Computed values

Sc(Me-amd)Cp2 adsorbed on Al/Sc-terminated Al3Sc(111) precovered with 6.9 CH3 per nm², 2.03 nm² cell, Me-amd: N,N'-dimethylacetamidinate by rev-vdW-DF2 (remark: this method missed its lab check on clean surfaces; it binds differently on the clean surface) => ΔΔE_ads vs. clean surface (positive = weaker binding) 0.57 eV
CH$_3$CH$_2$O/Rh(111) (methylcyclopentadienyl precoverage 1.9 nm⁻²), 1.57 nm² cell by RPBE//rev-vdW-DF2 (remark: the same calculation in rev-vdW-DF2 missed its lab check on clean surfaces; the clean surface's cell may differ in width) => ΔΔE_ads vs. clean surface (positive = weaker binding) 0.38 eV
SiH3N(CH3)2 adsorbed on Ni-terminated δ-Ni2Si(100) (axes b < a < c) precovered with 22.9 Ni per nm², 1.05 nm² cell by RPBE//rev-vdW-DF2 (remark: the same calculation in rev-vdW-DF2 missed its lab check on clean surfaces; a pose with a barely broken bond is lower; an adsorbed state may be short-lived; it may split as it lands; the clean surface was searched harder than the layer) => ΔΔE_ads vs. clean surface (positive = weaker binding) 0.28 eV
CH3 adsorbed on Si-terminated CoSi2(111) precovered with 0.7 iPr-dad per nm², 1.49 nm² cell, iPr-dad: 1,4-diisopropyl-1,4-diazabutadiene by RPBE//rev-vdW-DF2 (remark: the same calculation in rev-vdW-DF2 missed its lab check on clean surfaces; the clean surface's cell may differ in width) => ΔΔE_ads vs. clean surface (positive = weaker binding) 0.01 eV